Relaxed structures from a DFT study of these cases:
- a Ga vacancy with added H near the interface of Al2O3 on GaN(0001)
- a Ga vacancy near the interface of Al2O3 on GaN(0001)

They can include metastable forms and reference structures, such as a clean host or a free molecule. Learned potentials proposed many of the starting structures, and made any amorphous part.

A periodic cell (Al52Ga74H5N75O79, charge -1, net moment 1 μB), relaxed in r2SCAN:
285
Lattice="11.4785 0 0 -0.4415 11.47 0 -0.3313 -0.3754 23.6772" pbc="T T T"
N 7.862 5.499 0.035
N 0.795 10.09 0.029
N 8.74 2.46 0.105
N 2.526 4.008 0.074
N 10.954 4.787 0.122
N 6.964 8.556 0.147
N 6.539 0.176 0.225
N 0.336 1.691 0.185
N 4.749 6.266 0.166
N 1.685 7.064 0.245
N 3.907 9.366 0.187
N 10.045 7.835 0.284
N 9.156 10.893 0.277
Ga 5.159 1.487 0.675
Ga 2.159 2.198 0.701
Ga 7.354 3.741 0.677
Ga 2.546 10.629 0.744
Ga 8.299 0.735 0.848
Ga 10.474 3.011 0.771
Ga 4.312 4.47 0.753
Ga 1.225 5.245 0.801
Ga 9.576 6.007 0.804
Ga 6.556 6.752 0.774
Ga 3.482 7.574 0.818
Ga 0.343 8.359 0.83
Ga 5.671 9.832 0.827
Ga 10.967 11.34 0.794
Ga 8.685 9.086 0.883
N 5.183 1.45 2.659
N 2.11 2.21 2.666
N 10.497 2.979 2.716
N 7.392 3.735 2.671
N 4.304 4.496 2.71
N 1.226 5.269 2.737
N 9.609 6.021 2.747
N 6.527 6.793 2.728
N 3.435 7.567 2.749
N 2.539 10.629 2.703
N 10.951 11.382 2.732
N 8.283 0.7 2.77
N 0.352 8.336 2.758
N 8.72 9.096 2.8
N 5.648 9.862 2.757
Ga 3.429 0.945 3.341
Ga 5.637 3.223 3.339
Ga 6.504 0.192 3.371
Ga 0.351 1.706 3.357
Ga 8.722 2.492 3.375
Ga 2.546 3.984 3.366
Ga 10.94 4.757 3.389
Ga 7.837 5.505 3.366
Ga 4.76 6.279 3.365
Ga 1.671 7.05 3.395
Ga 10.056 7.809 3.392
Ga 6.954 8.574 3.409
Ga 3.869 9.361 3.371
Ga 0.792 10.116 3.4
Ga 9.173 10.891 3.394
N 6.51 0.19 5.315
N 3.42 0.949 5.294
N 0.341 1.706 5.307
N 8.731 2.478 5.326
N 5.637 3.233 5.294
N 2.534 3.993 5.318
N 10.938 4.757 5.332
N 7.841 5.523 5.31
N 4.753 6.297 5.312
N 1.659 7.049 5.331
N 10.056 7.814 5.33
N 6.959 8.594 5.343
N 3.866 9.36 5.312
N 0.777 10.112 5.336
N 9.171 10.89 5.331
Ga 4.308 4.509 5.94
Ga 11.376 -0.073 5.974
Ga 8.28 0.688 5.971
Ga 5.181 1.457 5.954
Ga 2.097 2.211 5.979
Ga 10.501 2.976 5.983
Ga 7.399 3.748 5.965
Ga 1.217 5.274 6.002
Ga 9.606 6.031 5.974
Ga 6.524 6.803 5.964
Ga 3.421 7.573 5.965
Ga 0.338 8.32 5.995
Ga 8.741 9.098 5.98
Ga 5.629 9.876 5.969
Ga 2.546 10.636 5.958
N -0.101 -0.078 7.913
N 8.277 0.68 7.921
N 5.167 1.463 7.896
N 2.086 2.209 7.935
N 10.504 2.963 7.937
N 7.399 3.749 7.909
N 4.303 4.522 7.879
N 9.601 6.022 7.904
N 6.535 6.825 7.9
N 3.414 7.585 7.897
N 0.337 8.319 7.931
N 8.755 9.106 7.91
N 5.625 9.895 7.91
N 2.54 10.64 7.892
N 1.205 5.275 7.953
Ga 8.725 2.463 8.548
Ga 5.621 3.245 8.521
Ga 4.755 6.32 8.505
Ga 6.979 8.63 8.532
Ga 3.854 9.364 8.542
Ga 0.776 10.092 8.534
Ga 6.496 0.214 8.572
Ga 3.415 0.935 8.576
Ga 0.329 1.673 8.618
Ga 2.551 4 8.554
Ga 10.901 4.765 8.586
Ga 7.844 5.543 8.574
Ga 10.06 7.795 8.637
Ga 9.181 10.881 8.578
Ga 1.657 7.079 8.664
N 4.796 6.332 10.421
N 0.853 10.319 10.432
N 6.46 0.272 10.529
N 3.401 0.934 10.531
N 8.723 2.458 10.485
N 5.612 3.256 10.453
N 2.585 3.971 10.51
N 7.801 5.519 10.531
N 9.952 7.746 10.501
N 6.962 8.693 10.458
N 3.851 9.375 10.481
N 9.187 10.894 10.528
N 0.313 1.644 10.608
N 10.873 4.748 10.559
N 1.742 7.009 10.565
Ga 1.216 5.276 11.011
Ga 10.461 2.951 11.13
Ga 7.379 3.727 11.055
Ga 4.356 4.581 11.062
Ga 6.518 6.884 11.061
Ga 3.446 7.579 11.094
Ga 8.798 9.086 11.084
Ga 5.618 9.929 11.069
Ga 8.264 0.674 11.182
Ga 5.113 1.543 11.195
Ga 2.096 2.21 11.152
Ga 9.547 6.074 11.24
Ga 2.569 10.608 11.204
Ga -0.56 11.268 11.302
H 0.36 7.86 12.355
H 8.304 0.629 12.718
O 6.579 7.391 12.838
O 7.302 3.338 12.882
O 4.788 4.794 12.913
O 1.113 4.952 12.855
O 3.889 7.521 12.904
O 9.069 8.978 12.945
O 5.323 10.013 12.891
O 4.674 2 12.998
O 1.831 2.355 13.002
O 10.401 2.965 13.087
O 9.027 6.133 13.145
O -0.24 10.673 13.079
O 2.557 10.817 13.083
O 0.216 7.765 13.32
Al 8.14 7.672 13.647
Al 5.612 3.342 13.757
Al 0.554 3.478 13.763
Al 5.298 8.393 13.8
Al 8.735 2.897 13.882
Al 4.053 6.077 13.913
Al 0.871 6.254 13.995
Al 4.147 10.889 13.966
Al 10.543 9.211 14.073
Al 1.133 11.121 14.282
Al 2.976 2.347 14.385
O 8.665 1.333 14.768
O 2.464 6.156 14.781
O -0.298 5.204 14.868
Al 9.343 5.735 14.901
O 6.967 8.621 14.862
O 5.559 0.472 15.002
O 4.146 3.608 14.998
O 4.256 9.418 14.99
O 5.089 6.857 15.08
O 9.643 7.626 15.124
O 3.096 0.71 15.188
O 0.434 0.772 15.157
O 6.653 2.977 15.24
O 8.963 4.02 15.18
O 0.715 9.625 15.238
O 9.45 10.255 15.237
O 1.442 3.096 15.309
Al 10.163 0.511 15.371
Al 7.036 1.178 15.593
O 7.534 5.943 15.688
Al 7.963 9.641 15.941
Al 6.504 7.323 16.129
Al 7.464 4.221 16.295
Al 4.514 0.84 16.494
Al 2.446 6.489 16.517
Al 0.684 1.987 16.6
O 7.257 11.091 16.563
Al 4.341 3.956 16.722
Al -0.156 5.088 16.656
Al 4.082 9.159 16.675
O 10.365 1.471 16.827
O 0.76 6.527 16.881
O 2.605 8.212 16.857
Al 0.979 9.075 16.884
O 9.735 5.835 16.994
Al 9.612 7.618 17.015
O 7.97 8.288 17.1
O 6.156 1.44 17.212
O 3.826 2.359 17.283
O 5.92 4.513 17.378
O 3.23 5.205 17.433
O 5.337 8.057 17.363
O 10.771 8.894 17.446
O 0.058 3.572 17.497
O 3.99 10.757 17.469
O 8.517 3.817 17.778
Al 9.568 2.452 18.017
Al 7.152 0.363 18.079
O 1.53 1.386 18.108
O 1.562 9.847 18.471
O 8.508 1.181 18.747
Al 9.062 5.363 18.704
Al 3.302 2.312 18.965
O 9.695 7.236 19.035
Al 5.076 7.676 19.072
Al 10.268 9.292 19.125
Al 1.537 -0.028 19.196
Al 5.892 4.633 19.199
O 5.914 10.798 19.261
O -0.625 11.016 19.306
Al 0.32 3.473 19.375
O 2.144 3.669 19.364
O 10.716 4.964 19.442
Al 2.933 5.316 19.377
O 4.651 6.011 19.429
O 3.753 8.815 19.431
O 8.685 10.126 19.363
Al 4.099 10.655 19.365
O 10.575 2.2 19.49
O 1.676 6.64 19.46
O 3.401 0.6 19.606
Al 9.872 0.501 19.677
O 4.809 3.268 19.676
O 7.535 5.206 19.708
Al 1.949 8.446 19.65
Al -0.193 6.669 19.824
O 6.504 8.092 19.943
Al 7.118 9.684 19.866
O 0.124 8.505 20.087
O 1.583 -0.283 21.134
O 6.734 2.085 21.339
O 0.535 3.623 21.309
O 3.045 5.137 21.304
O 3.984 10.623 21.33
O 9.327 0.634 21.408
O 5.806 4.771 21.533
O 2.046 8.649 21.472
O 3.405 2.284 21.555
Al 5.239 2.938 21.558
O 8.964 3.857 21.576
O 10.787 6.315 21.561
O 7.242 9.76 21.636
Al 3.166 0.457 21.678
Al 7.602 5.131 21.654
O 8.022 6.92 21.726
O 4.832 7.642 21.742
O 10.025 9.263 21.733
Al 0.48 9.59 21.763
Al 8.348 2.134 21.898
Al 2.235 3.641 21.863
Al 10.61 4.516 21.921
Al 6.633 8.07 21.892
Al 4.479 5.896 21.984
Al 3.669 9.004 22.014
Al 9.629 7.526 22.138
Al 8.766 10.48 22.139
H -0.016 1.297 22.841
H 6.24 -0.228 22.882
H 1.353 6.714 22.902
N 3.092 0.512 23.649
N 5.26 2.867 23.645

A periodic cell (Al52Ga74H5N75O79), relaxed in r2SCAN:
285
Lattice="11.4785 0 0 -0.4415 11.47 0 -0.3313 -0.3754 23.6772" pbc="T T T"
N 7.861 5.499 0.04
N 0.793 10.093 0.034
N 8.741 2.459 0.105
N 2.526 4.008 0.088
N 10.953 4.791 0.115
N 6.964 8.557 0.148
N 6.54 0.178 0.226
N 0.337 1.692 0.184
N 4.749 6.267 0.16
N 1.686 7.067 0.246
N 3.906 9.37 0.186
N 10.046 7.835 0.289
N 9.152 10.89 0.282
Ga 5.159 1.487 0.67
Ga 2.159 2.196 0.698
Ga 7.356 3.739 0.667
Ga 4.313 4.474 0.747
Ga 2.544 10.63 0.737
Ga 8.301 0.737 0.843
Ga 10.475 3.014 0.756
Ga 1.222 5.249 0.792
Ga 9.577 6.007 0.794
Ga 6.554 6.753 0.763
Ga 3.485 7.577 0.807
Ga 0.343 8.363 0.823
Ga 5.671 9.834 0.817
Ga 10.965 11.342 0.786
Ga 8.685 9.085 0.879
N 5.189 1.453 2.663
N 2.115 2.213 2.669
N 10.505 2.981 2.71
N 7.399 3.738 2.671
N 4.311 4.501 2.711
N 1.231 5.275 2.735
N 9.615 6.024 2.746
N 6.532 6.798 2.726
N 3.442 7.573 2.748
N 2.544 10.634 2.705
N 10.957 11.387 2.732
N 8.29 0.704 2.772
N 0.358 8.342 2.761
N 8.726 9.101 2.803
N 5.654 9.867 2.756
Ga 3.436 0.949 3.335
Ga 0.357 1.711 3.349
Ga 5.644 3.227 3.328
Ga 7.842 5.509 3.349
Ga 6.512 0.197 3.361
Ga 8.731 2.496 3.362
Ga 2.552 3.988 3.351
Ga 10.945 4.758 3.372
Ga 4.766 6.284 3.35
Ga 1.677 7.055 3.38
Ga 10.063 7.812 3.375
Ga 6.959 8.579 3.395
Ga 3.875 9.369 3.357
Ga 0.799 10.125 3.391
Ga 9.183 10.897 3.384
N 6.523 0.198 5.314
N 3.43 0.957 5.296
N 0.355 1.713 5.308
N 8.746 2.486 5.321
N 5.647 3.242 5.293
N 2.546 3.999 5.311
N 10.948 4.759 5.323
N 7.85 5.531 5.303
N 4.765 6.305 5.306
N 1.67 7.056 5.331
N 10.068 7.82 5.327
N 6.971 8.602 5.34
N 3.876 9.374 5.31
N 0.791 10.123 5.339
N 9.19 10.9 5.333
Ga 5.192 1.466 5.944
Ga 7.412 3.753 5.946
Ga 4.317 4.517 5.925
Ga 9.617 6.031 5.944
Ga 6.536 6.81 5.944
Ga 3.439 7.587 5.936
Ga -0.084 -0.061 5.975
Ga 8.295 0.698 5.955
Ga 2.109 2.221 5.969
Ga 10.514 2.979 5.973
Ga 1.226 5.272 5.973
Ga 0.35 8.335 5.967
Ga 8.753 9.109 5.953
Ga 5.642 9.885 5.952
Ga 2.558 10.649 5.957
N -0.066 -0.066 7.929
N 8.304 0.686 7.91
N 5.186 1.474 7.893
N 2.105 2.227 7.933
N 10.526 2.968 7.936
N 7.422 3.759 7.895
N 4.314 4.537 7.872
N 1.217 5.272 7.936
N 9.613 6.024 7.887
N 6.55 6.835 7.891
N 3.439 7.602 7.881
N 0.354 8.33 7.927
N 8.775 9.117 7.899
N 5.644 9.901 7.903
N 2.555 10.657 7.905
Ga 8.745 2.472 8.538
Ga 5.642 3.262 8.5
Ga 4.773 6.328 8.49
Ga 6.997 8.636 8.51
Ga 3.875 9.384 8.538
Ga 6.522 0.224 8.55
Ga 3.433 0.963 8.582
Ga 0.36 1.695 8.63
Ga 2.57 4.009 8.555
Ga 10.912 4.766 8.576
Ga 7.855 5.547 8.554
Ga 1.686 7.067 8.567
Ga 10.068 7.792 8.56
Ga 0.806 10.114 8.556
Ga 9.209 10.899 8.571
N 5.639 3.293 10.423
N 4.798 6.357 10.413
N 9.893 7.711 10.447
N 7.011 8.697 10.439
N 6.5 0.276 10.497
N 3.414 0.978 10.537
N 8.746 2.475 10.475
N 2.598 4.014 10.518
N 7.812 5.549 10.513
N 1.811 6.97 10.473
N 3.873 9.41 10.483
N 0.857 10.159 10.498
N 9.24 10.914 10.518
N 0.36 1.673 10.628
N 10.878 4.764 10.552
H 0.65 9.22 10.852
Ga 1.202 5.283 11.046
Ga 7.401 3.74 11.061
Ga 4.378 4.593 11.079
Ga 6.537 6.906 11.083
Ga 3.473 7.635 11.12
Ga 8.821 9.143 11.115
Ga 5.655 9.952 11.065
Ga 8.295 0.694 11.173
Ga 5.164 1.56 11.17
Ga 2.128 2.257 11.238
Ga 10.479 2.956 11.151
Ga 2.58 10.672 11.224
Ga -0.059 -0.15 11.304
Ga 9.561 6.04 11.311
H 8.326 0.626 12.704
O 6.638 7.407 12.839
O 4.829 1.97 12.929
O 7.324 3.393 12.881
O 4.776 4.796 12.914
O 1.078 5.067 12.864
O 3.908 7.505 12.896
O 9.113 8.992 12.929
O 5.374 9.983 12.877
O 1.833 2.504 13.078
O 10.38 3.022 13.077
O 9.033 6.113 13.136
O -0.19 10.777 13.073
O 2.6 10.9 13.094
O 0.2 7.878 13.539
Al 8.203 7.695 13.694
Al 5.609 3.333 13.752
Al 0.473 3.634 13.826
Al 5.334 8.36 13.82
Al 8.722 2.9 13.893
Al 4.02 6.064 13.943
Al 4.203 10.855 13.928
Al 0.823 6.391 14.024
Al 10.666 9.258 14.01
Al 1.603 -0.207 14.319
Al 2.811 2.486 14.583
O 8.64 1.32 14.743
O -0.325 5.187 14.849
O 2.442 6.159 14.804
Al 9.297 5.712 14.938
O 6.968 8.623 14.872
O 5.503 0.465 15.006
O 4.121 3.649 15.009
O 4.256 9.399 14.967
O 0.367 0.903 15.105
O 5.104 6.857 15.053
O 2.996 0.834 15.25
O 6.633 2.961 15.235
O 8.958 3.988 15.214
O 9.481 7.557 15.153
O 9.481 10.228 15.211
O 0.781 9.838 15.316
Al 10.131 0.495 15.365
O 1.339 3.213 15.413
Al 7.006 1.155 15.584
O 7.487 5.891 15.716
Al 7.992 9.622 15.947
Al 6.505 7.312 16.143
Al 7.444 4.184 16.331
Al 4.473 0.843 16.497
Al 2.398 6.468 16.545
O 7.266 11.086 16.541
Al 0.598 1.963 16.639
Al -0.188 4.999 16.639
Al 4.349 3.974 16.748
Al 4.043 9.137 16.653
O 10.316 1.36 16.881
O 2.545 8.206 16.854
Al 0.988 9.185 16.903
O 9.717 5.791 17
O 0.746 6.381 16.968
Al 9.59 7.579 17.032
O 7.95 8.286 17.133
O 6.132 1.412 17.203
O 3.812 2.378 17.287
O 5.918 4.493 17.413
O 5.298 8.034 17.352
O 10.784 8.856 17.423
O 3.946 10.742 17.444
O -0.095 3.495 17.538
O 3.251 5.22 17.455
O 8.492 3.78 17.805
Al 9.574 2.434 18.04
Al 7.147 0.35 18.068
O 1.499 1.385 18.114
O 1.564 9.869 18.506
Al 9.053 5.33 18.712
O 8.48 1.171 18.774
Al 3.29 2.321 18.971
O 9.694 7.216 19.021
Al 5.06 7.668 19.069
Al 10.265 9.276 19.104
Al 1.517 -0.015 19.221
Al 5.884 4.629 19.23
O 5.894 10.772 19.231
O 2.114 3.669 19.349
Al 4.075 10.648 19.345
O -0.637 10.997 19.308
Al 0.293 3.442 19.411
Al 2.919 5.312 19.385
O 3.739 8.806 19.434
O 8.679 10.104 19.358
O 10.556 2.164 19.538
O 10.694 4.936 19.492
O 4.643 6.007 19.464
O 1.675 6.638 19.486
O 3.388 0.608 19.604
Al 9.849 0.472 19.682
O 4.79 3.265 19.69
O 7.531 5.201 19.722
Al 1.936 8.442 19.659
Al -0.194 6.656 19.814
O 6.491 8.077 19.94
Al 7.105 9.67 19.852
O 0.11 8.498 20.083
O 1.567 -0.269 21.146
O 0.532 3.602 21.329
O 3.035 5.124 21.313
O 3.973 10.625 21.323
O 9.311 0.616 21.417
O 6.722 2.076 21.352
O 5.804 4.763 21.537
O 2.032 8.658 21.479
O 3.397 2.281 21.567
Al 5.23 2.932 21.561
O 8.956 3.851 21.586
O 10.791 6.32 21.566
O 7.23 9.753 21.627
Al 3.161 0.457 21.675
Al 7.601 5.128 21.653
O 8.019 6.918 21.732
O 10.021 9.261 21.747
O 4.825 7.644 21.752
Al 0.465 9.595 21.759
Al 8.343 2.125 21.889
Al 2.229 3.635 21.878
Al 10.604 4.519 21.901
Al 6.627 8.065 21.884
Al 4.474 5.895 21.967
Al 3.661 9.008 22.006
Al 9.629 7.524 22.137
Al 8.752 10.468 22.14
H -0.011 1.297 22.839
H 6.242 -0.223 22.882
H 1.349 6.719 22.902
N 3.093 0.513 23.654
N 5.259 2.867 23.653

A periodic cell (Al52Ga74H5N75O79), relaxed in r2SCAN:
285
Lattice="11.4785 0 0 -0.4415 11.47 0 -0.3313 -0.3754 23.6772" pbc="T T T"
N 7.86 5.499 0.036
N 0.793 10.089 0.032
N 8.739 2.459 0.106
N 2.525 4.008 0.075
N 10.952 4.787 0.125
N 6.962 8.555 0.148
N 6.539 0.175 0.225
N 0.336 1.69 0.184
N 4.748 6.266 0.166
N 1.684 7.063 0.246
N 3.905 9.366 0.187
N 10.044 7.834 0.289
N 9.154 10.89 0.282
Ga 5.159 1.486 0.671
Ga 2.158 2.197 0.698
Ga 7.354 3.74 0.674
Ga 2.545 10.629 0.741
Ga 8.299 0.735 0.846
Ga 10.473 3.009 0.767
Ga 4.311 4.47 0.75
Ga 1.225 5.245 0.799
Ga 9.574 6.006 0.803
Ga 6.554 6.752 0.771
Ga 3.481 7.574 0.816
Ga 0.342 8.358 0.828
Ga 5.67 9.831 0.822
Ga 10.967 11.34 0.792
Ga 8.683 9.085 0.882
N 5.186 1.449 2.659
N 2.112 2.209 2.666
N 10.501 2.976 2.715
N 7.395 3.734 2.671
N 4.306 4.495 2.711
N 1.228 5.269 2.738
N 9.611 6.019 2.75
N 6.529 6.792 2.728
N 2.541 10.628 2.703
N 10.954 11.38 2.732
N 8.286 0.699 2.771
N 3.437 7.567 2.75
N 0.354 8.335 2.761
N 8.723 9.095 2.802
N 5.651 9.861 2.756
Ga 3.432 0.944 3.335
Ga 5.639 3.221 3.332
Ga 6.507 0.191 3.364
Ga 0.354 1.704 3.352
Ga 8.726 2.49 3.368
Ga 2.548 3.983 3.359
Ga 10.942 4.753 3.381
Ga 7.838 5.504 3.358
Ga 4.762 6.278 3.358
Ga 1.673 7.049 3.39
Ga 10.059 7.808 3.385
Ga 6.956 8.573 3.401
Ga 3.871 9.361 3.363
Ga 0.796 10.117 3.394
Ga 9.178 10.89 3.388
N 6.517 0.188 5.312
N 3.424 0.948 5.292
N 0.348 1.702 5.307
N 8.739 2.476 5.323
N 5.641 3.233 5.293
N 2.538 3.991 5.317
N 10.943 4.752 5.331
N 7.845 5.522 5.308
N 4.758 6.296 5.311
N 1.663 7.048 5.335
N 10.063 7.812 5.332
N 6.965 8.592 5.342
N 3.871 9.361 5.31
N 0.785 10.111 5.335
N 9.181 10.888 5.331
Ga 5.186 1.455 5.945
Ga 4.312 4.507 5.929
Ga 3.429 7.575 5.95
Ga 11.387 -0.076 5.972
Ga 8.288 0.686 5.958
Ga 2.102 2.209 5.971
Ga 10.508 2.969 5.976
Ga 7.405 3.744 5.952
Ga 1.221 5.269 5.988
Ga 9.611 6.025 5.956
Ga 6.529 6.802 5.951
Ga 0.344 8.326 5.981
Ga 8.746 9.098 5.963
Ga 5.636 9.875 5.956
Ga 2.552 10.636 5.953
N -0.086 -0.081 7.917
N 8.293 0.675 7.911
N 5.177 1.461 7.89
N 2.094 2.21 7.933
N 10.516 2.956 7.937
N 7.41 3.747 7.901
N 4.307 4.523 7.875
N 9.605 6.016 7.898
N 6.54 6.823 7.897
N 3.423 7.587 7.894
N 0.346 8.323 7.934
N 8.764 9.102 7.906
N 5.638 9.89 7.903
N 2.551 10.642 7.89
N 1.209 5.271 7.953
Ga 8.735 2.458 8.536
Ga 5.63 3.244 8.503
Ga 2.56 3.994 8.547
Ga 4.761 6.316 8.491
Ga 6.986 8.626 8.515
Ga 3.866 9.374 8.531
Ga 6.512 0.212 8.552
Ga 3.423 0.939 8.573
Ga 0.345 1.67 8.623
Ga 10.903 4.754 8.576
Ga 7.845 5.537 8.556
Ga 1.67 7.073 8.609
Ga 10.064 7.79 8.582
Ga 0.797 10.107 8.577
Ga 9.197 10.883 8.571
N 5.622 3.268 10.431
N 4.786 6.336 10.417
N 6.986 8.684 10.449
N 6.492 0.266 10.503
N 3.418 0.96 10.528
N 8.732 2.455 10.476
N 2.588 3.985 10.512
N 7.791 5.527 10.522
N 1.779 6.973 10.529
N 9.877 7.696 10.463
N 3.869 9.393 10.477
N 0.868 10.255 10.456
N 9.216 10.892 10.523
N 0.335 1.646 10.618
N 10.867 4.74 10.56
Ga 1.199 5.25 11.026
Ga 10.463 2.928 11.14
Ga 7.386 3.718 11.051
Ga 4.366 4.573 11.067
Ga 6.519 6.891 11.069
Ga 3.47 7.617 11.099
Ga 8.804 9.116 11.103
Ga 5.638 9.944 11.065
Ga 8.285 0.673 11.176
Ga 5.152 1.535 11.173
Ga 2.11 2.211 11.19
Ga 2.546 10.629 11.201
Ga 9.534 6.025 11.282
Ga -0.509 11.235 11.297
H 0.502 7.969 12.453
H 8.32 0.617 12.71
O 6.598 7.396 12.838
O 7.31 3.359 12.875
O 4.782 4.777 12.913
O 1.094 4.989 12.86
O 3.896 7.519 12.896
O 9.096 8.964 12.938
O 5.346 10.01 12.882
O 4.781 1.938 12.954
O 1.833 2.412 13.037
O 10.383 2.976 13.083
O 9.036 6.125 13.146
O -0.233 10.681 13.095
O 2.565 10.842 13.087
O 0.231 7.779 13.367
Al 5.604 3.308 13.748
Al 8.156 7.675 13.669
Al 0.506 3.525 13.787
Al 5.31 8.395 13.809
Al 8.717 2.894 13.888
Al 4.062 6.072 13.911
Al 4.168 10.9 13.939
Al 0.871 6.262 14.045
Al 10.552 9.236 14.101
Al 1.136 11.149 14.301
Al 2.865 2.389 14.505
O 8.643 1.326 14.76
O 2.482 6.146 14.78
O -0.308 5.169 14.855
Al 9.332 5.724 14.923
O 6.973 8.627 14.861
O 5.529 0.473 15.02
O 4.129 3.587 14.998
O 4.257 9.425 14.975
O 5.1 6.864 15.065
O 9.636 7.619 15.118
O 3.041 0.74 15.222
O 0.404 0.799 15.154
O 6.645 2.974 15.232
O 8.957 4.009 15.188
O 9.437 10.256 15.241
O 0.709 9.658 15.254
Al 10.139 0.515 15.375
O 1.382 3.131 15.351
Al 7.015 1.175 15.601
O 7.531 5.94 15.676
Al 7.953 9.646 15.959
Al 6.507 7.323 16.134
Al 7.453 4.216 16.298
Al 4.491 0.841 16.506
Al 2.451 6.492 16.518
Al 0.637 1.975 16.631
O 7.242 11.096 16.571
Al 4.34 3.954 16.727
Al -0.16 5.062 16.654
Al 4.076 9.164 16.664
O 10.33 1.452 16.845
O 0.755 6.509 16.82
O 2.595 8.218 16.847
Al 0.981 9.101 16.894
O 9.735 5.826 16.978
Al 9.614 7.611 17.025
O 7.966 8.278 17.098
O 6.139 1.446 17.217
O 3.806 2.365 17.29
O 5.916 4.518 17.375
O 3.228 5.205 17.43
O 5.328 8.056 17.354
O 10.773 8.891 17.444
O 0.018 3.555 17.516
O 3.975 10.755 17.466
O 8.504 3.819 17.78
Al 9.551 2.454 18.035
Al 7.135 0.373 18.089
O 1.505 1.381 18.113
O 1.557 9.852 18.48
Al 9.056 5.361 18.705
O 8.489 1.186 18.765
Al 3.305 2.321 18.983
O 9.691 7.227 19.017
Al 5.07 7.678 19.069
Al 10.264 9.297 19.125
Al 1.528 -0.024 19.207
Al 5.888 4.639 19.203
O 5.9 10.796 19.26
O -0.634 11.015 19.313
Al 0.309 3.467 19.391
O 2.134 3.671 19.362
O 10.709 4.963 19.444
Al 2.925 5.317 19.378
O 4.644 6.013 19.425
O 1.663 6.64 19.438
O 3.744 8.811 19.429
O 8.676 10.123 19.354
Al 4.086 10.652 19.366
O 10.56 2.196 19.506
O 3.392 0.604 19.605
Al 9.859 0.497 19.682
O 4.807 3.272 19.675
O 7.53 5.209 19.708
Al 1.94 8.444 19.653
Al -0.202 6.668 19.826
O 6.498 8.093 19.939
Al 7.109 9.687 19.867
O 0.114 8.501 20.086
O 1.578 -0.282 21.138
O 6.73 2.085 21.34
O 0.53 3.624 21.314
O 3.037 5.143 21.302
O 3.974 10.621 21.327
O 9.32 0.629 21.413
O 5.801 4.772 21.532
O 2.038 8.644 21.472
O 3.401 2.287 21.55
Al 5.238 2.94 21.56
O 8.96 3.858 21.578
O 10.781 6.315 21.562
O 7.237 9.759 21.637
Al 3.162 0.458 21.678
Al 7.598 5.131 21.654
O 8.018 6.92 21.726
O 4.828 7.642 21.742
O 10.02 9.262 21.736
Al 0.474 9.59 21.765
Al 8.345 2.133 21.897
Al 2.231 3.645 21.864
Al 10.604 4.517 21.925
Al 6.629 8.069 21.89
Al 4.474 5.897 21.983
Al 3.662 9.002 22.012
Al 9.625 7.526 22.142
Al 8.76 10.477 22.143
H -0.017 1.295 22.84
H 6.242 -0.229 22.881
H 1.351 6.715 22.903
N 3.091 0.513 23.649
N 5.259 2.867 23.646
